Formula	Space group	Case	Theory	Remark	Result
intermetallic Ru4NiRh3Co6	Pm	-	DFT-PBEsol	-	net moment 0.81 μB per atom
InTe2 (indium telluride)	Pa-3	-	PET-OMAD-S (machine-learned potential)	doubtful: it includes the strain energy of another functional's geometry	energy relative to the Cmcm structure 115.4 meV/atom
Ce4CuPt3In2	Amm2	-	DFT-r2SCAN	-	volume 22.8 Å³ per atom
PbNi2Br6 (lead nickel bromide)	P-31m	-	DD-r2SCANH	-	calculated band gap 3.09 eV
Sn4S3Te	C2/m	-	PET-OMat-S (machine-learned potential)	-	shear modulus (Hill average) 20.28 GPa; Young's modulus (Hill average) 53.63 GPa; Poisson's ratio (Hill average) 0.322; longitudinal speed of sound in a polycrystal 3.780 km/s; transverse speed of sound in a polycrystal 1.936 km/s; elastic Debye temperature 215.8 K
CTe2	P42/mnm	at 0.5 GPa	r2SCAN+D3(BJ)	doubtful	hole mass (harmonic mean over directions) 0.540 m_e
In5GaAlP7	R3m	-1.2% biaxial strain in the (0001) plane	PET-OMat-S (machine-learned potential)	-	energy relative to the unstrained cell 3.211 meV/atom; mean in-plane stress, positive in tension -1.734 GPa
silane	C2/c	-	rev-vdW-DF2	-	onset of strong absorption (10 per μm) 6.624 eV; reflectance at 589 nm 6.427 %; refractive index at 589 nm 1.679; extinction coefficient at 589 nm 0.000; refractive index at 193 nm 2.493; extinction coefficient at 193 nm 0.041